With HSE06@PBE, we obtain for Rb2S3 (Cmc21) a calculated smallest direct gap of 2.414 eV.